Hg2BeSnS4 (space group I-42m)
functional: r²SCAN
net magnetic moment: 0.00 μB per atom

RbSrAs (space group P63/mmc)
functional: r2SCAN+rVV10
volume: 31.0 Å³ per atom

SrClF (space group Pnma)
functional: r2SCAN, of the electrons alone, at long wavelengths
refractive index: 1.666
birefringence: 0.022
observed: SrClF (P4/nmm): refractive index = 1.651 (at 589 nm, middle principal value)

MgIr2 (space group P63/mmc)
functional: r²SCAN
formation energy: -0.32 eV per atom

BiInSe2I (space group R3m)
functional: r2SCAN with spin-orbit coupling
share of the conduction edge's spins on one axis in r2SCAN: 50 %
spin splitting at the conduction edge in r2SCAN: 319 meV
share of the valence edge's spins on one axis in r2SCAN: 50 %
spin splitting at the valence edge in r2SCAN: 66 meV
linear coefficient of the conduction edge's spin splitting in r2SCAN: 2.65 eV Å

NiBi6I (space group C2/m)
functional: r2SCAN+rVV10
density: 8.90 g/cm³
energy above competing phases: 57 meV/atom
cohesive energy: 2.74 eV/atom
states at Fermi level: 0.30 per eV per atom

TlAsF6 (space group R-3), gap: G0W0
functional: the Bethe-Salpeter equation (on r2SCAN's bands, from G0W0's gap)
computed photon energy of the first bright exciton (counted from G0W0's gap): 7.48 eV

NaPbBi2 (space group P4/mmm)
functional: PBEsol, Reuss's bound at 300 K
Reuss bulk modulus at 300 K by PBEsol: 38 GPa

TlHg2RhF6 (space group P-1)
functional: r²SCAN
net magnetic moment: 0.00 μB per atom

RbNbO2 (space group P63/mmc)
functional: HSE
volume: 13.4 Å³ per atom

BaSr2Ge2N2 (space group P21/m)
functional: r2SCAN+rVV10
volume: 23.2 Å³ per atom

CaBi2Br2 (space group R-3m)
functional: a learned potential, harmonic, on a structure that the potential relaxed and DFT didn't
lowest optical phonon at Γ (negative if imaginary) by a learned potential: 18 cm⁻¹
highest phonon at Γ without the LO shift by a learned potential: 230 cm⁻¹
lowest phonon among the waves that double the cell (negative if imaginary) by a learned potential: 10 cm⁻¹
most imaginary phonon (negative, or 0 if there is none) by a learned potential: 0 cm⁻¹
top of the phonon spectrum by a learned potential: 247 cm⁻¹
mean phonon frequency by a learned potential: 104 cm⁻¹